According to r²SCAN+rVV10, the reaction O-H* + AlMe2Cl → O-AlMe2* + HCl (first ligand exchange) on α-cristobalite SiO2(101) with 4.9 single silanols per nm² (1.63 nm² cell) has a highest occupied orbital energy E$_{HOMO}$ of the unreacted slab (vacuum level at zero) of -8.31 eV, a position of the initial slab's lowest empty electronic state relative to E$_{vac}$ of -1.59 eV, a highest occupied orbital energy E$_{HOMO}$ of the reacted slab (vacuum level at zero, any gaseous product desorbed) of -6.47 eV and a vacuum-aligned lowest empty level of the slab after reaction and purge of any gaseous product of -1.64 eV.
At the r²SCAN+rVV10 level, the etch step (*Si)2(*SiH)SnH + H2O2(g) → (*Si)(*SiH)SnH(OH) + *Si(OH) (H2O2 breaking the Sn-Si back bond; Sn in place of the reacting Si atom) on Si(100)-(2×1), with one H on each dimer atom (1.18 nm² cell) (remark: its k-points omit Γ, so the gap may be too wide) shows a slab valence band maximum (VBM) including surface states, relative to vacuum, before reaction of -5.16 eV and a lowest unoccupied orbital energy of the initial slab on the absolute vacuum scale of -3.50 eV.